With harmonic transition-state theory on RPBE//rev-vdW-DF2, we obtain for the reaction HCHO* → HCO* + H* on Ru(0001) precovered with 1.9 (EtCp) per nm² (1.59 nm² cell) (remark: an adsorbed state may be short-lived) a log10 of the reverse rate coefficient in s⁻¹ per surface site at 300 °C, for unit coverages of the reacting species of 9.9.
With harmonic transition-state theory on rev-vdW-DF2, we obtain for the reaction Rh(acac)(cod)* → Rh(cyclo[CH2CH2CHCHCH2CHCHCH])(acac)* + H* on Rh(211) (acac: acetylacetonate, cod: 1,5-cyclooctadiene) (remark: this method missed its lab check on barriers; an adsorbate's ring lies on the surface, and has nearly left its metal) a log10 of the reverse rate coefficient in s⁻¹ per surface site at 300 °C, for unit coverages of the reacting species of 2.0.